Simulation summary

Crystal & Symmetry & Case & Theory & Remark & Result \\
\hline
ScPt2Cu & I4/mmm & - & r2SCAN & - & ab-plane electron-phonon resistivity at 300 K 9.360 μΩ·cm; phonon-limited electrical resistivity ρ$_c$ at 300 K 6.952 μΩ·cm; λ$_e$-ph 0.188; electron MFP at 300 K 16.73 nm \\
SrZrAg$_2$Zn$_2$ & P$\bar{3}$m1 & - & r2SCAN & - & ab-plane electron-phonon resistivity at 300 K 26.68 μΩ·cm; phonon-limited electrical resistivity ρ$_c$ at 300 K 133.6 μΩ·cm; λ$_e$-ph 0.497; electron MFP at 300 K 4.620 nm \\
Y$_2$Pt$_2$Te & P$\bar{6}$m2 & cell parameters taken from Y$_2$Ni$_2$Te & r2SCAN & doubtful & ab-plane electron-phonon resistivity at 300 K 78.02 μΩ·cm; phonon-limited electrical resistivity ρ$_c$ at 300 K 429.5 μΩ·cm; λ$_e$-ph 0.417; electron MFP at 300 K 5.163 nm \\
AgSc$_4$Zr & P4/mmm & cell parameters taken from MgSc$_4$Zr & r2SCAN & - & ab-plane electron-phonon resistivity at 300 K 80.68 μΩ·cm; phonon-limited electrical resistivity ρ$_c$ at 300 K 177.3 μΩ·cm; λ$_e$-ph 0.696; electron MFP at 300 K 1.937 nm \\
BaCuZnIn & R3m & on the lattice of BaPtZnIn & PBEsol & - & ab-plane electron-phonon resistivity at 300 K 29.34 μΩ·cm; phonon-limited electrical resistivity ρ$_c$ at 300 K 85.33 μΩ·cm; λ$_e$-ph 0.648; electron MFP at 300 K 5.609 nm \\
MgRh$_5$ & P$\bar{6}$2m & - & r2SCAN & - & ab-plane electron-phonon resistivity at 300 K 33.37 μΩ·cm; phonon-limited electrical resistivity ρ$_c$ at 300 K 26.25 μΩ·cm; λ$_e$-ph 0.276; electron MFP at 300 K 4.852 nm \\
HfNi$_2$Si$_2$ & I4/mmm & +2% axial strain in the [001] direction & PBEsol & - & ab-plane electron-phonon resistivity at 300 K 15.50 μΩ·cm; phonon-limited electrical resistivity ρ$_c$ at 300 K 8.405 μΩ·cm; λ$_e$-ph 0.274; electron MFP at 300 K 8.891 nm \\
CaRuCoSi$_2$ & I$\bar{4}$m2 & - & r2SCAN & - & ab-plane electron-phonon resistivity at 300 K 28.60 μΩ·cm; phonon-limited electrical resistivity ρ$_c$ at 300 K 18.49 μΩ·cm; λ$_e$-ph 0.346; electron MFP at 300 K 6.207 nm \\
LaAl3 & R-3m & - & r2SCAN & - & ab-plane electron-phonon resistivity at 300 K 53.39 μΩ·cm; phonon-limited electrical resistivity ρ$_c$ at 300 K 62.22 μΩ·cm; λ$_e$-ph 0.628; electron MFP at 300 K 4.096 nm \\
TiNi$_2$Ge & P6$_3$/mmc & - & r2SCAN & - & ab-plane electron-phonon resistivity at 300 K 30.49 μΩ·cm; phonon-limited electrical resistivity ρ$_c$ at 300 K 105.7 μΩ·cm; λ$_e$-ph 0.447; electron MFP at 300 K 5.492 nm \\
Pd$_2$CuAl$_3$ & P4/mmm & - & r2SCAN & - & ab-plane electron-phonon resistivity at 300 K 7.585 μΩ·cm; phonon-limited electrical resistivity ρ$_c$ at 300 K 11.68 μΩ·cm; λ$_e$-ph 0.373; electron MFP at 300 K 15.12 nm \\
YNi$_2$GeP & I4mm & cell parameters taken from YRu$_2$GeP & r2SCAN & - & ab-plane electron-phonon resistivity at 300 K 31.14 μΩ·cm; phonon-limited electrical resistivity ρ$_c$ at 300 K 15.58 μΩ·cm; λ$_e$-ph 0.449; electron MFP at 300 K 5.885 nm \\
Ru$_2$Ni & I4/mmm & cell parameters taken from Ru$_2$Pt & PBEsol & - & ab-plane electron-phonon resistivity at 300 K 11.54 μΩ·cm; phonon-limited electrical resistivity ρ$_c$ at 300 K 18.38 μΩ·cm; λ$_e$-ph 0.455; electron MFP at 300 K 4.638 nm \\
NbWMo4 & P3m1 & - & r2SCAN & - & ab-plane electron-phonon resistivity at 300 K 4.906 μΩ·cm; phonon-limited electrical resistivity ρ$_c$ at 300 K 4.966 μΩ·cm; λ$_e$-ph 0.292; electron MFP at 300 K 16.82 nm \\
NbPt & P4/nmm & - & r2SCAN & - & ab-plane electron-phonon resistivity at 300 K 12.82 μΩ·cm; phonon-limited electrical resistivity ρ$_c$ at 300 K 23.89 μΩ·cm; λ$_e$-ph 0.420; electron MFP at 300 K 7.768 nm \\
ordered Ta$_2$Ge$_{0.5}$Si$_{0.5}$ & I422 & - & r2SCAN & - & ab-plane electron-phonon resistivity at 300 K 52.61 μΩ·cm; phonon-limited electrical resistivity ρ$_c$ at 300 K 34.00 μΩ·cm; λ$_e$-ph 0.491; electron MFP at 300 K 4.071 nm \\
Lu$_2$AuCuGe$_2$ & P3m1 & cell parameters taken from Y$_2$AuCuGe$_2$ & PBEsol & doubtful & ab-plane electron-phonon resistivity at 300 K 45.00 μΩ·cm; phonon-limited electrical resistivity ρ$_c$ at 300 K 132.2 μΩ·cm; λ$_e$-ph 0.178; electron MFP at 300 K 14.53 nm \\
Mg$_4$IrPtSi$_2$ & P$\bar{6}$m2 & - & r2SCAN & - & ab-plane electron-phonon resistivity at 300 K 5.624 μΩ·cm; λ$_e$-ph 0.175; electron MFP at 300 K 26.23 nm \\
Co$_2$AlGe$_2$ & P$\bar{3}$m1 & cell parameters taken from Co$_2$AlSi$_2$ & PBEsol & - & ab-plane electron-phonon resistivity at 300 K 9.055 μΩ·cm; phonon-limited electrical resistivity ρ$_c$ at 300 K 13.06 μΩ·cm; λ$_e$-ph 0.190; electron MFP at 300 K 15.75 nm \\
Ta2WV & P4/mmm & - & r2SCAN & - & ab-plane electron-phonon resistivity at 300 K 13.80 μΩ·cm; phonon-limited electrical resistivity ρ$_c$ at 300 K 13.88 μΩ·cm; λ$_e$-ph 0.756; electron MFP at 300 K 4.240 nm \\
BaCo2GeP & I4mm & - & r2SCAN & - & ab-plane electron-phonon resistivity at 300 K 17.59 μΩ·cm; phonon-limited electrical resistivity ρ$_c$ at 300 K 37.94 μΩ·cm; λ$_e$-ph 0.233; electron MFP at 300 K 10.28 nm \\
TiZnGa2 & P4/mmm & - & PBEsol & - & ab-plane electron-phonon resistivity at 300 K 7.815 μΩ·cm; phonon-limited electrical resistivity ρ$_c$ at 300 K 7.015 μΩ·cm; λ$_e$-ph 0.174; electron MFP at 300 K 19.02 nm \\
HfZrNbN$_3$ & P$\bar{6}$m2 & - & r2SCAN & - & ab-plane electron-phonon resistivity at 300 K 103.1 μΩ·cm; phonon-limited electrical resistivity ρ$_c$ at 300 K 32.78 μΩ·cm; λ$_e$-ph 0.724; electron MFP at 300 K 2.856 nm \\
La$_2$CdCuSi$_2$ & P$\bar{6}$m2 & - & r2SCAN & doubtful & ab-plane electron-phonon resistivity at 300 K 150.0 μΩ·cm; phonon-limited electrical resistivity ρ$_c$ at 300 K 545.6 μΩ·cm; λ$_e$-ph 1.036; electron MFP at 300 K 1.218 nm \\